According to PBEsol, Mg2Cd4S3Se3 (Cm) (remark: doubtful) has an electron band mass of 0.26 m₀.
According to optB86b-vdW, AgZn2AlSe4 (I-42m) has an electron band mass of 0.10 m₀.
According to HISS, KTlTe2 (I4/mcm) has an electron band mass of 0.23 m₀.
According to PBEsol, SrCaSn2N4 (P4mm) has an electron band mass of 0.17 m₀.
According to r2SCAN, Li3CuCl4 (R3m) has an electron band mass of 0.47 m₀.
At the PBEsol level, TaIrGe (F-43m) shows an electron band mass of 0.26 m₀.
According to LDA, Al3As2Sb (P3m1) has an electron band mass of 0.32 m₀.
At the LDA (VWN) level, B2NP (P-4m2) shows an electron band mass of 0.28 m₀.
At the r2SCAN+D3(BJ) level, TiSe2Br2 (C2/m) (remark: doubtful) shows an electron band mass of 1.38 m₀.
At the LMBJ level, CdSbP (C2) shows an electron band mass of 0.25 m₀.
According to WC, Zr2Co2BiSb (P-4m2) (m/n superlattice, m = 1, n = 1) (remark: doubtful) has an electron band mass of 1.64 m₀.
According to SOGGA, Ba2Sr4ZrO8 (I4/mmm) has an electron band mass of 0.58 m₀.
At the r2SCAN level, Al5Sb3Se3 (Pmm2) shows an electron band mass of 0.25 m₀.
At the r2SCAN level, K4InI4Br (Cm) (remark: doubtful) shows an electron band mass of 0.43 m₀.
At the r2SCAN level, CaLaPTe (R3m) shows an electron band mass of 0.40 m₀.
According to HISS+SOC, NaCuHgSnSSe3 (P1) has an electron band mass of 0.15 m₀.